Simulation summary

rhombohedral ZnGaPS (R3m)
functional: r2SCAN+rVV10
bulk modulus B$_0$: 85 GPa

hexagonal Sr$_5$V$_3$O$_{13}$ (P$\bar{6}$)
functional: r2SCAN+U
mean atomic volume: 15.6 Å3/atom

(102)-oriented orthorhombic BiCu$_2$SbSe$_2$S$_2$ surface (Pmn2$_1$)
functional: r2SCAN+D4
surface energy per unit area: 0.44 J m-2

(101)-oriented tetragonal Cu(NO$_3$)$_2$ surface (P4$_1$2$_1$2)
functional: r2SCAN+U+rVV10
surface energy per unit area: 0.41 J m-2

rhombohedral Zn$_3$BeTe$_4$ (R3m)
functional: r2SCAN+rVV10
enthalpy of formation: -0.49 eV per atom

triclinic GdHf$_7$O$_{15}$F (P1)
functional: r2SCAN meta-GGA
mean atomic volume: 11.9 Å3/atom

monoclinic InNbMoO$_7$ (P2$_1$/m)
functional: G₀W₀@r2SCAN
bandgap calculated with G0W0: 4.04 eV

(001)-oriented tetragonal Mg$_4$As$_2$O surface (I4/mmm)
functional: r2SCAN+rVV10
surface energy per unit area: 0.89 J m-2

Co3NiCu8 (P3m1)
functional: r2SCAN meta-GGA
bulk modulus B$_0$: 179 GPa

monoclinic Y$_4$AlO$_6$(AsO$_4$) (Cc), (101) surface
functional: r2SCAN meta-GGA
surface energy per unit area: 1.23 J m-2

PbCu5Pt2O12 (Pn-3)
functional: r2SCAN meta-GGA
enthalpy of formation: -0.70 eV per atom

monoclinic BaSr$_2$As$_2$S$_6$ (Cc)
functional: r2SCAN meta-GGA
electron DOS mass: 7.01 m0
valence-band DOS effective mass: 3.73 m0
smallest vertical gap to the next band up among states near the conduction band edge: 0.00 eV
smallest principal value of the conduction-band effective mass tensor: 1.89 m0
largest principal value of the conduction-band effective mass tensor: 2.85 m0
abs(E$_c$↑ − E$_c$↓): 0.00 eV

tetragonal Ag$_3$Pt$_3$O$_8$ (P4$_1$2$_1$2)
functional: r2SCAN meta-GGA
remark: the magnetic order is undecided
maximum on-site magnetic moment: 0.34 μB
μ$_{0M}$: 0.06 T

trigonal Pt$_{13}$Te$_{23}$ (P31m)
functional: r2SCAN+rVV10
G-modulus: 36 GPa
Young's modulus E: 91 GPa

Hf7Ta5N18 (P3), (10-14) surface
functional: r2SCAN meta-GGA
surface energy per unit area: 1.70 J m-2

KSn₃₀TcSe₃₂ (P1, no. 1)
functional: r2SCAN+rVV10
enthalpy of formation: -0.47 eV per atom

Nb4Al4Si4C11 (P3m1)
functional: r2SCAN meta-GGA
mean atomic volume: 11.0 Å3/atom

orthorhombic Ba$_3$InAs$_3$ (Pnma)
functional: r2SCAN meta-GGA
crystal density: 5.24 g/cm3
decomposition energy (negative if stable): -38 meV/atom
cohesive energy E$_c$: 3.67 eV per atom

monoclinic RbYP$_4$O$_{12}$ (P2$_1$/c)
functional: HSE06 hybrid DFT
computed direct band gap: 7.60 eV

CaRhAl (Pnma)
functional: r2SCAN meta-GGA
net magnetic moment μ: 0.00 μB per atom

orthorhombic Mn$_3$Rh$_2$AuHg$_2$ (Pmm2)
functional: r2SCAN meta-GGA
net magnetic moment μ: 0.00 μB per atom

monoclinic Ge$_2$NbOF$_7$ (P2$_1$)
functional: r2SCAN+rVV10
mean atomic volume: 14.5 Å3/atom

trigonal Mg$_{63}$Zn$_8$GeN$_{48}$ (P3)
functional: r2SCAN meta-GGA
crystal density: 3.12 g/cm3
decomposition energy (negative if stable): 68 meV/atom
cohesive energy E$_c$: 3.71 eV per atom

tetragonal GdZn$_8$In$_{14}$AlSn$_8$Sb$_{32}$ (P$\bar{4}$)
functional: r2SCAN+rVV10
G-modulus: 22 GPa
Young's modulus E: 57 GPa